Calculated properties

[r2SCAN on HSE06 geometries] wurtzite AlN (P63mc), Ge on Al's site next to Ti on Al's site, charge +1, spin 1/2, about Cs symmetry: total net spin on aluminum atoms = 0.05 electrons, total net spin on germanium atoms = 0.02 electrons, total net spin on nitrogen atoms = 0.09 electrons, total net spin on titanium atoms = 0.84 electrons
[PBEsol on HSE06 geometries] α-Al2O3 (R-3c), Y on Al's site next to a vacancy of Al, charge 0, spin 1/2, about C1 symmetry (remark: a lower, rearranged state exists): total net spin on aluminum atoms = -0.01 electrons, total net spin on oxygen atoms = 1.01 electrons, total net spin on yttrium atoms = 0.00 electrons